compound	symmetry	method	ρ [g/cm³]	energy relative to the most stable decomposition products [meV/atom]	energy of cohesion [eV per atom]
zinc carbodiimide (ZnCN2)	No. 122	r²SCAN	3.35	-131	4.81